r2SCAN + transition-state theory with r2SCAN vibrations gives the Mo vacancy at the Si-terminated C11b MoSi₂(112) surface (lowest-energy surface reconstruction found within the (1×1) cell) (remark: this method missed its lab check on pure metals' adatoms; its lowest form is Si vacancy plus Mo vacancy plus Si adatom; a lower path may exist; a lower form of the defect may exist; may depend on the cell's size; may not be converged with the cell's size; uses lower magnetic states in which it wasn't relaxed; this form of the face wouldn't be stable in equilibrium; an unusually large prefactor, for which the harmonic approximation is untested) a log10 of the surface-defect hopping diffusivity in cm²/s at 300 °C, parallel to [11-1] of -38.2, a lg(δD) for surface mass transport parallel to [11-1], δD in cm³/s, T = 100 °C, stoichiometric crystal of -85.0, a lg(δD) for surface mass transport parallel to [11-1], δD in cm³/s, T = 300 °C, stoichiometric crystal of -57.4 and a lg(δD) for surface mass transport parallel to [11-1], δD in cm³/s, T = 400 °C, stoichiometric crystal of -49.7.

LAK on r2SCAN geometries gives an O atom (bonded to 1 In, 1 Ga and 2 Zn; 3.43 Å from the defect) at interstitial H (charge +1; as a hydroxyl; nearest metals Zn at 2.3 Å, Zn at 2.4 Å, Zn at 2.6 Å, In at 2.8 Å and Zn at 3.0 Å) in amorphous 5:1:3 indium-gallium-zinc oxide (remark: such values missed their lab check; a learned potential made the glass) a C_Q (e²qQ/h) of ¹⁷O of 2.78 MHz.

optB88-vdW//rev-vdW-DF2 predicts that SiH₃Cl* dissociation into SiH₂Cl* and H* on Si-terminated CoSi₂(111) with 9.9 preadsorbed Cl atoms per nm² (periodic surface cell of 1.12 square nanometres) (remark: the same calculation in rev-vdW-DF2 missed its lab check on clean surfaces' barriers; the layer has a lower arrangement that the search missed; the surface itself rearranges; the layer rearranges into a higher form than its reference, and a lower one may exist; may include a further rebuilding of the surface; DFT didn't follow the whole path) has an apparent activation barrier, referenced to the gas-phase reactant of 1.09 eV.

r²SCAN gives an O atom (bonded to 2 Ga and 1 Zn; 2.99 Å from the defect) at an O vacancy with one H 2.2 Å away (charge -1; as H on metal; the missing O was bonded to 1 Ga and 3 Zn; the metals nearest to the vacant site are Ga at 1.5 Å, Zn at 1.7 Å, Zn at 1.8 Å, Zn at 2.0 Å and Ga at 3.3 Å) in amorphous Ga-Zn oxide (Ga:Zn = 1:1) (remark: such values missed their lab check; a learned potential made the glass; metals trap two of the electrons) a C_Q (e²qQ/h) of ¹⁷O of 4.22 MHz and an electric-field-gradient (EFG) asymmetry η of 0.56.

PBEsol (partly with r2SCAN force constants) + T-matrix and Boltzmann transport gives the Znᵢ defect in α-Ga₂O₃ (net charge +2 per defect, number density 1 x 10^20/cm^3, scattering by free charge carriers excluded) (remark: the same calculation in r2SCAN missed its lab check on dopants that give free carriers; the defect's scattering is probably a little low) an avg. phonon-defect scattering rate (ΔIFC only, f = 1.5 THz) of 6.1 ns⁻¹, an avg. phonon-defect scattering rate (ΔIFC only, f = 2 THz) of 22 ns⁻¹, an avg. phonon-defect scattering rate (ΔIFC only, f = 3 THz) of 160 ns⁻¹, an avg. phonon-defect scattering rate (ΔIFC only, f = 4 THz) of 130 ns⁻¹, an avg. phonon-defect scattering rate (ΔIFC only, f = 6 THz) of 140 ns⁻¹ and an avg. phonon-defect scattering rate (ΔIFC only, f = 8 THz) of 200 ns⁻¹.

r²SCAN predicts that Ge on Al's site at the Al core of the 90° Shockley partial in AlSb (space group F-43m) (Burgers vector 1/6⟨112⟩, line along ⟨110⟩, glide plane (111), core structure: glide set, with the double-period reconstruction, one defect per 17.5 Å of line) has a nearest-neighbor distance of Ge in bulk, q = +1 of 2.68 Å and a Löwdin charge of Ge in the bulk, charge state +1 of -0.04 e.

CCSD(T)//ωB97X-D3(BJ) gives the gas-phase dissociative electron attachment e⁻ + InMe2(SiCl3) → InMe(SiCl3)⁻ + CH3 (remark: not checked against measurements) a 0 K thermochemical limit for the reaction of 0.18 eV.

r²SCAN predicts that a freestanding 1.12-nm-thick (101)-oriented thin film of Mo₂N (molybdenum nitride) (space group I4₁/amd, No. 141) (18-layer slab, Mo-terminated on both sides, surface layer 0.94 Å above the next Mo/N layer before relaxation) has a Fermi-level DOS per atom of 0.668 states/(eV atom).

DD-PBE0 on HSE06 geometries predicts that Cr on Zr's site in monoclinic ZrO2 (space group P21/c) (charge +1, spin 1/2, about C1 symmetry, nucleus: Zr with 7 O at 2.03 to 2.30 Å, 3.13 Å from the atom with the most spin) (remark: hardly checked against measurements for such a metal; the isotropic part lacks core polarization) has an anisotropic component (A∥ − A_iso)/2 of the ⁹¹Zr hyperfine tensor of -2.04 MHz.

B3LYP-D4/C-PCM gives the second transition state in the aqueous cleavage of the Si-O bond of Si(OH)F2-OSiH3 (a cluster model of SiO2) by acid hydrolysis with H3O⁺ (1 further explicit water, etchant at 1 mol/L, associative path; at this point: H transfer) a silicon–oxygen separation along the bond to the leaving group of 1.803 Å and an imaginary frequency magnitude of 121 cm-1.

optB88-vdW//rev-vdW-DF2 predicts that the reaction Ru(acac)* + H* → Ru* + Hacac* on Al/Ru-terminated RuAl(110) (Hacac: acetylacetone (enol), acac: acetylacetonate) (remark: the same calculation in rev-vdW-DF2 missed its lab check; the saddle is only one stage's, and another may be higher; a much lower path may exist; DFT didn't follow the whole path) has an energy barrier measured from the isolated adsorbed reactants of 2.02 eV.

PBE0-D3(BJ)/SMD//B3LYP-D4 with no outer waters and a literature proton hydration energy gives the reaction [Y(H₂PO₄)(H₂O)₇]²⁺ + H₂O = [Y(HPO₄)(H₂O)₈]⁺ + H⁺ in water (ligand, in any protonation state: phosphate) (remark: the same calculation in ωB97M-V/SMD missed its lab check; the method's mean absolute error on like measurements is 4.1 log units) a pKa (25 °C) of 7.4.